[ωB97X-D3(BJ)] gaseous ScH(tBu)2, name: bis(tert-butyl)hydridoscandium: Hirshfeld charge q(Sc) = 0.46 e, charge from Hirshfeld population analysis on the lone H bound to the central Sc = -0.27 e, least positive Hirshfeld charge on one tert-butyl ligand = -0.11 e, most positive Hirshfeld charge on one tert-butyl ligand = -0.09 e
[PBEsol ΔSCF on r2SCAN+rVV10 geometries] uncovered (0001) face of cobalt, surface Co atom (bonded to 9 Co, and to Ga of the adsorbate; 0.2 Å above the adsorbate-free surface's top heavy atom; one of 3 alike) beside intact adsorbed GaEt3, adsorption density 1.19 nm⁻² (remark: its lab check passed, but had no case like this; its calibration, in a metal, may not carry over; at best metastable, as a reacted form is lower; about the mean of a spin-split line): EB(Co 2p3/2) (EF = 0, calibrated to one experimental line) = 778.18 eV
[LDA on PBEsol geometries] W (#229), Ru randomly substituted for W, concentration of 6.0 per 100 host sites: DOS at EF = 0.66 states/(eV atom)
[HSE06 (partly with r2SCAN force constants) + T-matrix and Boltzmann transport] BN (#216), Fe in an interstitial position, charge state +1, 1 unpaired electron, free-carrier scattering neglected, defect concentration 1 × 10²⁰ cm⁻³ (remark: the same calculation in r2SCAN missed its lab check on dopants that give free carriers; the defect's scattering is probably a little low; leaves out scattering by the defect's spin or reorientation; from a small supercell, whose images affect the defect strongly; rough, as a distortion around the defect is nearly unstable): lattice thermal conductivity κL at 200 K = 262 W m-1 K-1, lattice thermal conductivity κL at 400 K = 196 W m-1 K-1, lattice thermal conductivity κL at 600 K = 187 W m-1 K-1
[r2SCAN-D4/SMD//B3LYP-D4] the aqueous cleavage of the Si-O bond of SiF3-OSiH3 (a cluster model of SiO2) by OH⁻, 2 further explicit waters, etchant at 1 mol/L, associative path (remark: this method missed its lab check; the change with temperature is unreliable): log10 k (Eyring, per bond, k in s⁻¹, 80 °C, 1 M etchant) = 3.7
[DFT (PBEsol)] uncovered (0001) face of ruthenium, band of the symmetric Ru-F stretch of F bonded to three Ru (2 modes per cell) at the reacting site before the step WF4* → WF3* + F* (earlier: WF6 dissociates at its bond to F, then the fragment gives F to the face), cell covering 1.0 square nanometres (remark: not checked against measurements): IR intensity per cell with the field normal to the surface = 8.2 km/mol
[DFT (r2SCAN)] amorphous In-Ga oxide (In:Ga = 1:2), O atom (bonded to 1 In and 2 Ga; 3.97 Å from the defect) at an O vacancy with one H 2.3 Å away (charge -1; as H on metal; the missing O was bonded to 1 In and 3 Ga; the metals nearest to the vacant site are Ga at 1.6 Å, Ga at 1.7 Å, Ga at 2.3 Å, In at 2.7 Å and Ga at 3.3 Å) (remark: such values missed their lab check; a learned potential made the glass; metals trap two of the electrons, and in HSE06 such forms are almost never as stable as charge +1): C_Q(¹⁷O) = -5.44 MHz, EFG asymmetry parameter η = 0.61
[DFT (r2SCAN)] zinc-blende SZn, C in an interstitial position: Bader charge on C for defect charge state q = +3 = -0.43 e, Bader charge on C for defect charge state q = +2 = -0.53 e, Bader charge on C for defect charge state q = +1 = -0.97 e, Bader charge on C for defect charge state q = -1 = -1.02 e, Bader charge on C for defect charge state q = -2 = -1.10 e
[rev-vdW-DF2] O-precovered Mo(321) (10.8 × 10¹⁴ O cm⁻²): H₂* → 2 H*, 1.11 nm² of surface per periodic cell (remark: this method missed its lab check on clean surfaces' barriers): forward activation barrier from the adsorbed reactant = 0.20 eV
[ωB97M-V/C-PCM//B3LYP-D4] Ga–O bond cleavage in GaCl₂(H₂O)-OGa(OH)₂(H₂O) (a cluster model of Ga₂O₃) by HF together with H₃O⁺ in aqueous solution, microsolvated by 3 additional H2O, c(preassociated etchant) = 1 mol/L, entering ligand first adds to the metal center (remark: this method missed its lab check; the change with temperature is unreliable; rough, as its top isn't a saddle; the metal has fewer neighbors than in many solids, so may react far more easily than its film; the metal may hold too few waters; ωB97M-V's barriers on metals are below measured ones; forms with a further bridge, which can be much lower, were left out): log₁₀(k_TST/s⁻¹) per bond (80 °C, [preassociated etchant] = 1 M) = 8.8
[r2SCAN+rVV10] α-cristobalite SiO₂(101) surface with 4.9 single silanol groups per nm², band of the skeletal bend at N bonded to two C, Hf and Si (one mode per cell) at the reacting site after the step Hf-O-H* + SiH(NMe2)3 → Hf-O-SiH(NMe2)2* + HNMe2 (earlier: HfCl4 binds at O-H and loses Cl as HCl, then H2O replaces the grafted group's Cl with OH, releasing HCl (three times)), cell covering 1.6 square nanometres (remark: such values missed their lab check in r2SCAN+rVV10; the product may have lower forms): harm. freq. = 424 cm⁻¹, harmonic wavenumber after deuteration (H → D) = 371 cm⁻¹
[r2SCAN+rVV10] CF on H-terminated Si(111), all top-layer Si dangling bonds capped by H, coverage 0.87 per nm², reacted: CHF (with H from the surface, on Si) (remark: not checked against measurements): reactive adsorption energy E_ads vs. gas-phase adsorbate (more negative = stronger binding) = -3.40 eV
[hybrid DFT (HSE06)] C on Ga's site with added H near the interface of Al2O3 on cation-terminated In0.5Ga0.5As(001), 2.9 Å into the In0.5Ga0.5As from interface 1, the upper cation-terminated (001) face of In0.5Ga0.5As against Al2O3 (remark: one site in one model; includes a wider rearrangement of the stack; the defect moves or rebonds away from this site; this method missed its lab check): thermodynamic charge transition level ε(+2/0) referenced to the In₀.₅Ga₀.₅As valence band maximum = 0.14 eV
[DFT (r2SCAN)] rock-salt MgO, Sn incorporated on the Mg sublattice, total spin moment of 0 μB in the +2 charge state and 1 μB in the +1 charge state (remark: one charge is never the lowest (negative U)): ΔQ (+2/+1) = 1.31 amu^½ Å, max. atomic displacement, +2/+1 = 0.13 angstrom
[HSE06 band edges on the r2SCAN+rVV10 line-up] Pt(111)/w-AlN(0001)/Pt(111) capacitor in short circuit, 8 cation planes thick, fcc Pt strained to fit the film, abrupt single-domain model, with 1 N added for each outermost cation at its top interface, polarized toward the top interface (remark: this method missed its lab check; an electrode reconstructed): electron barrier Φe at the interface with negative bound polarization charge = 3.52 eV, n-type Schottky barrier with polarisation pointing towards the interface = 2.39 eV, Schottky barrier for holes ΦBp (P away from the contact) = 2.11 eV, hole Schottky barrier height with polarization pointing toward the interface = 3.25 eV
[PBEsol on r2SCAN geometries] CTi (#225), Ir dissolved, chemical potentials bounded by the elemental phases or spontaneous vacancy formation, competing compounds not considered (remark: the same calculation in r2SCAN missed its lab check): Q (V_Ti mechanism, equilibrium, Ti-rich, from the most stable site) = 10.83 eV, equilibrium activation energy for diffusion by the C vacancy mechanism, relative to its most stable site (Ti-rich limit) = 4.66 eV, equilibrium activation energy for diffusion by the Ti vacancy mechanism, relative to its most stable site (C-rich limit) = 10.16 eV, Q (V_C mechanism, equilibrium, C-rich, from the most stable site) = 6.66 eV
[r2SCAN on HSE06 geometries] cubic O₃Y₂, Fe incorporated on the Y sublattice, charge -2, spin 3/2, on the Y site with 6 O at a mean 2.28 Å, about C1 symmetry, nucleus: O with 1 Fe at 2.14 Å and 3 Y at 2.22 to 2.28 Å, 2.14 Å from the atom with the most spin (remark: in a test radical the isotropic part was over 25% off the all-electron value): ¹⁷O isotropic hyperfine coupling constant = -5.96 MHz, electron–nuclear dipolar coupling constant T for ¹⁷O (A∥ = A_iso + 2T) = 1.17 MHz
[RPBE] single Ru adatom on 3% biaxially tensile-strained Au(111) (remark: not checked against measurements; the adatom is metastable, as it's lower once it enters or rearranges the surface): lowest-barrier direction's hop activation energy = 0.076 eV
[HISS] B occupying a lattice site of Si with additional H near the interface between a film of Si₃N₄ and its Si(001) substrate, at a depth of 0.7 Å in the Si from interface 1 (remark: one site in one model; includes a wider rearrangement of the stack; not checked against measurements): E_bind of H (isolated-atom reference, positive = stable against loss of the atom), same charge +1 with and without the atom = 2.16 eV, E_bind of H (isolated-atom reference, positive = stable against loss of the atom), same charge 0 with and without the atom = 3.06 eV, E_bind of H (isolated-atom reference, positive = stable against loss of the atom), same charge -1 with and without the atom = 2.05 eV, hydrogen binding energy referenced to the free atom for a Fermi level at the silicon valence band edge (positive when bound) = 2.56 eV, binding energy relative to an isolated H atom with the Fermi level at Si midgap (positive = bound) = 3.06 eV, binding energy referenced to a single H atom in vacuum (n-type limit with EF at the Si CBM, positive for exothermic binding) = 2.40 eV
[PBE0-D3(BJ)/SMD//B3LYP-D4 with no outer waters] the aqueous conversion of [TeO2(H3SiO4)(OH)3]²⁻ (octahedral, singlet, ligand bound by 1 O, protonated at O ×3) to [TeO(H2SiO4)(OH)4]²⁻ (octahedral, singlet, ligand bound by 1 O, protonated at O ×2), balanced by liquid water; ligand, in any protonation state: silicate (remark: not checked against measurements): change in standard Gibbs free energy at 25 °C = 6.2 kJ/mol
[hybrid DFT (HSE06)] wurtzite AlN (P63mc), Zr on Al's site, charge 0, spin 1/2, about Cs symmetry, nucleus: Zr with 5 N at 2.06 to 2.74 Å, part of the defect and with the most spin: ∫(ρ↑ − ρ↓) dV over the atom's Voronoi cell = 0.609 electrons, net s-electron spin within the atom's projector augmented-wave sphere = 0.043 electrons, site-projected net spin of p character (PAW sphere) = -0.002 electrons, integrated d spin density inside the atomic PAW sphere = 0.423 electrons, atomic f spin population ρf (PAW sphere) = 0.001 electrons
[r2SCAN + T-matrix and Boltzmann transport] ZB AsGa, Zr incorporated on the Ga sublattice, charge state q = 0, spin S = 1/2, defect density 1×10²⁰ cm⁻³ (remark: this method missed its lab check; leaves out scattering by the defect's spin or reorientation): lattice thermal conductivity κL at 200 K = 20.8 W m-1 K-1, lattice thermal conductivity κL at 400 K = 13.0 W m-1 K-1, lattice thermal conductivity κL at 600 K = 9.52 W m-1 K-1
[DFT (r2SCAN)] a-In-Zn-O (cation ratio In:Zn = 2:1), O atom (bonded to 3 In and 1 Zn; 2.88 Å from the defect) at an O vacancy (charge 0; the missing O was bonded to 3 In; nearest metals In at 1.6 Å, In at 2.0 Å, In at 2.4 Å, Zn at 3.1 Å and In at 3.5 Å) (remark: not checked against measurements; a learned potential made the glass; with the core hole its sign may differ): O 1s BE shift (initial state only) vs. mean O BE of the defect-free film = 0.69 eV, defect-induced initial-state shift in the O 1s binding energy of the same atom = 0.25 eV
[r2SCAN+rVV10] bare (010) β-Ga₂O₃, surface Ga atom (bonded to 5 O; 1.7 Å below the adsorbate-free surface's top heavy atom) beside reacted GaEt3 (split into C4H10Ga (on O) and C2H5 (on Ga)), adsorption density 0.73 nm⁻² (remark: the surface is metastable, as it has a lower form; other products may be lower): minimum bond distance r_min(Ga–O) = 1.85 angstrom, longest Ga-O bond distance = 2.13 angstrom
[DFT (PBEsol)] Ba-alloyed RP Sr₅Ti₄O₁₃ (4 Sr → Ba per 2 f.u.), lowest arrangement found, stress-free, space group Fmm2, the ideal Ruddlesden-Popper cell's axes a ≤ b (remark: not checked against measurements): length of lattice vector a = 3.935 angstrom, b = 3.935 angstrom, lattice constant c = 36.058 angstrom, formula-unit volume = 279.23 Å³, mean octahedron–anion–octahedron bond angle = 176.6 degrees
[ωB97M-V//ωB97X-D3(BJ)] metathesis reaction WO(CH₃)₂F₂ + Al(CH₃)₃ → WO(CH₃)₃F + Al(CH₃)₂F in the gas phase (remark: not checked against measurements): enthalpy of reaction at 298 K = -49.3 kJ/mol, molar Gibbs energy change on reaction at 100 °C and a pressure of 1 bar = -56.0 kJ/mol, molar Gibbs energy change on reaction at 200 °C and a pressure of 1 bar = -57.2 kJ/mol, molar Gibbs energy change on reaction at 300 °C and a pressure of 1 bar = -58.3 kJ/mol, molar Gibbs energy change on reaction at 400 °C and a pressure of 1 bar = -59.2 kJ/mol
[DFT (r2SCAN)] interfacial Zn in Mo(110)/bcc Ta(110) matched in a coincidence cell, one impurity atom per 0.63 nm², near-coincidence match of 9:8 surface cells, in-plane rotation 19.5°, misfit accommodated by straining the tantalum 1.1% and 1.1% (remark: not checked against measurements; an idealized interface, with no sites tried inside the Ta; an atom of the conductor has entered the other material): surface segregation energy of the solute at the Ta fracture surface relative to a substitutional site in bulk Mo (negative = favorable) = -1.88 eV
[HSE06 on r2SCAN+rVV10 geometries] a 5-layer stack of InSe in AbbA BccB AbbA BccB CaaC stacking, sites lettered from the bottom, anions in capitals (remark: not checked against measurements): calculated energy band gap = 1.43 eV
[HSE06 on r2SCAN geometries] a-InGaZnO (In:Ga:Zn = 1:3:6), O vacancy holding one H (charge 0; as H on metal; the missing O was bonded to 1 Ga and 3 Zn; nearest metals Zn at 1.5 Å, Zn at 1.9 Å, Zn at 2.3 Å, Ga at 2.5 Å and In at 3.6 Å) (remark: not checked against measurements; a learned potential made the glass; it may ionize in a larger cell; this form is never the stable one in HSE06): standard deviation of the full EPR spectrum due to In, Ga and H hyperfine splittings = 17.6 mT, rms EPR linewidth ΔB_rms (whole pattern, In, Ga and H hyperfine structure, top-contributing nucleus left out) = 4.1 mT, spin PR (fraction of the ~150-atom supercell) = 0.049
[r2SCAN+rVV10] antipolar o-ZrO₂ (Pbca), 0% biaxial strain relative to the polar phase's (011) plane, lowest-energy orientation for this phase (remark: not checked against measurements): shortest pseudocubic lattice parameter = 5.033 angstrom, intermediate pseudocubic lattice constant = 5.086 angstrom, longest edge of the pseudocubic cell = 5.271 angstrom
[optB88-vdW//rev-vdW-DF2] reaction TiI* → Ti* + I* on Al-terminated γ-TiAl(110) precovered with 17.5 Al per nm², 1.37 nm² of surface per periodic cell (remark: the same calculation in rev-vdW-DF2 missed its lab check on clean surfaces' barriers): forward activation barrier from the adsorbed reactant = 0.93 eV, reverse Ea relative to isolated adsorbed products = 0.27 eV, coverage-induced shift of the transition-state energy from its clean-surface value, both relative to the gas phase = 0.18 eV
[HSE06 ΔSCF] Al2O3 on Si(001), Si atom (bonded to 4 Si at 2.35 to 2.37 Å; 4.1 Å from the defect's centre; 8.6 Å into the Si from the interface) at interstitial H (charge +1; 7.8 Å into the Si from the interface) in a stack (remark: atoms' shifts narrowly missed their lab check; one small model of the interface; the frozen core made Si's shifts 12% too large in test molecules): Si 2p core-level shift (CLS) referenced to the same atom in the defect-free cell = 0.38 eV